r2SCAN meta-GGA gives In3Zr7N2 (space group #65) a L* (CIELAB colour) of 77, a CIE a* of 1, a b* value of -4 and a chroma (C*ab) of 4.
r2SCAN meta-GGA predicts that Zr8Sc3 (space group #12) has a real relative permittivity (n² − k²) at 633 nm of -6.0 and an ε2 at 633 nm of 17.
r2SCAN meta-GGA gives PtPd6Ba2Si (space group #12) an absorption cross section per unit volume of a small sphere in water from 400 to 700 nm of 17 μm²/μm³ and an absorption cross section per unit volume of a small sphere in water from 700 to 1350 nm of 5.2 μm²/μm³.
r2SCAN meta-GGA predicts that MgRhCuZn (space group F-43m) has an absorption cross section per unit volume of a small sphere in water from 400 to 700 nm of 26 μm²/μm³ and an absorption cross section per unit volume of a small sphere in water from 700 to 1350 nm of 5.6 μm²/μm³.
r2SCAN+rVV10 gives KRbGeI4 (space group #107) a mean Rb Bader volume of 31.6 Å3, a mean K Bader volume of 25.5 Å3, a mean Ge Bader volume of 18.1 Å3 and a mean I Bader volume of 53.4 Å3.
GW (G₀W₀@r2SCAN) predicts that ZnGeAsP (space group #9) has a calculated smallest direct gap of 1.70 eV, a Z(VBM) of 0.77, a quasiparticle weight at the conduction band minimum of 0.78, a calculated Eg^SOC of 1.64 eV and a calculated minimum vertical band gap in the presence of SOC of 1.66 eV.
r2SCAN meta-GGA gives Ta3SrBa4O12 (space group #229) an imaginary part of the interband dielectric function at 3 eV of 0.05 and an imaginary part of the interband dielectric function at 5 eV of 5.1.
r2SCAN+U shifted to the HSE06 gap gives Sc4Mn3LaO12 (space group #204) a threshold energy for direct absorption of 10 per micrometer of 4.33 eV, an α_dir(589 nm) of 0.00 per μm and an ideal solar conversion efficiency of a 0.5 micron thick PV cell without phonon-assisted absorption of 0.0 %.
r2SCAN meta-GGA gives SrSbO2F (space group #11) a mean Sr Bader volume of 17.4 Å3, a mean Sb Bader volume of 25.6 Å3, a mean O Bader volume of 15.8 Å3 and a mean F Bader volume of 18.7 Å3.
r2SCAN meta-GGA predicts that Ti4C2PS (space group #187) (remark: metallic, and in good metals electrons carry most of the heat) has a Wiedemann–Franz electronic thermal conductivity at room temperature of 28 W/m·K, a B/G ratio of 1.36, a longitudinal sound velocity of 9.08 km/s, a shear-wave speed cs of 5.53 km/s, an average acoustic velocity of 6.11 km/s, a Debye temperature θD of 784 K and an amorphous limit of the lattice thermal conductivity of 2.1 W/m·K.
r2SCAN meta-GGA predicts that Ru4ZrSc3 (space group #166) has a product of resistivity and electron mean free path along the least favourable axis of 9.15 ×10⁻¹⁶ Ω m².
r2SCAN meta-GGA predicts that SrLaPdAu (space group Amm2) has a mean Sr Bader volume of 19.6 Å3, a mean La Bader volume of 25.1 Å3, a mean Pd Bader volume of 30.9 Å3 and a mean Au Bader volume of 33.8 Å3.
r2SCAN+U gives WFeLaO6 (space group #7) a Fe spin moment magnitude (with SOC) of 4.00 μ_B.
r2SCAN+U predicts that Ag2CuO2 (space group Immm) has a formation energy per atom of -0.4 eV atom⁻¹.
r2SCAN+rVV10 predicts that In2AuLiTe4 (space group #121) has a valence-band hole effective mass within the ab plane of 0.49 m_e and a hole effective mass along [001] of 0.58 m_e.
r2SCAN+U predicts that clinopyroxene MnSrGe2O6 has a VB1–VB2 splitting in the spin channel of the VBM of 0.02 eV.